{"compound": "α-quartz SiO2", "space_group": "P3221", "system": "Al on Si's site next to a vacancy of O, charge -1", "method": "r2SCAN meta-GGA", "Bader atomic charge at a single Si site (distance to defect centre: 1.9 Å) [e]": 1.78, "Bader atomic charge at a single O site (distance to defect centre: 2.0 Å) [e]": -1.62, "mean Bader charge per atom for 2 O atoms lying 2.1 Å from the defect center [e]": -1.62, "Bader atomic charge at a single O site (distance to defect centre: 2.9 Å) [e]": -1.63, "Bader atomic charge at a single O site (distance to defect centre: 3.0 Å) [e]": -1.62, "Bader atomic charge at a single O site (distance to defect centre: 3.1 Å) [e]": -1.63}
{"compound": "a-InGaZnO4 with 6.9 OH/nm²", "system": "etch step *Ga + *OH + HF(g) + HF(g) → *Ga-F + HF(g) + H2O(g) (HF turning OH into H2O, with a second HF as the proton's relay, with its F going to Ga), 1.16 nm² supercell", "method": "r²SCAN+rVV10", "remark": "not checked against measurements; a barrierless path may exist; a higher saddle may lie on the way; one patch of a glass that a learned potential made; the saddle covers only a later part of the step; the surface is metastable, as it has a lower form", "activation energy from the initial state [eV]": 0.05, "energy of the transition state relative to the isolated reactants [eV]": -1.93, "overall barrier height with desorption, max(E_j − E_i) for state j after state i [eV]": 1.64}
{"compound": "reaction Ru(PhEt)(chd)* → Ru(PhEt)* + chd* on Ru(10-15)", "system": "PhEt: ethylbenzene, chd: 1,3-cyclohexadiene", "method": "rev-vdW-DF2", "remark": "this method missed its lab check", "apparent activation energy relative to the gas-phase reactant [eV]": -5.01}
{"compound": "Si(111), with one H on each top Si atom", "system": "surface Si atom (bonded to 3 Si, and to Si of the adsorbate; 0.1 Å above the adsorbate-free surface's top heavy atom) beside the adsorbed product of the step Si-H* + SiMe3(NMe2) → Si-SiMe3* + HNMe2, coverage 0.87 per nm²", "method": "r²SCAN on r²SCAN+rVV10 geometries", "remark": "the product may have lower forms", "Bader charge on Si in the ground state [e]": 0.00, "Bader charge of Si with the core hole (hole charge included) [e]": -1.53}